Calculated properties

compound; symmetry; method; remark; bulk modulus [GPa]
ScZn3AlO6; R3m; rigid-ion Morse (force field); -; 181
Co4NbHf5; #123; PET-OMat-S (machine-learned potential); -; 145
Al5Cu2Ag2Ir; #8; PET-OMat-S (machine-learned potential); -; 103
Re2W2S7Te; #6; r2SCAN+D3(BJ); -; 49
CuMn4C2As; #187; DFT-r2SCAN; -; 136
Ir2LaGeSi; #107; DFT-PBEsol; -; 155
Ni5In; #189; MACE-MPA-0 (machine-learned potential); -; 153
CdCa3O; #221; DFT-PBEsol; -; 51
Ni3CoCa2; #12; DFT-r2SCAN; -; 92
Al4CuPtCa2; #38; SevenNet-l3i5 (machine-learned potential); -; 58
CrCu3; Pm-3m; DFT-r2SCAN; not the ground state; 136
Ba2UNiO6; Fm-3m; CHGNet 0.3.0 (machine-learned potential); -; 113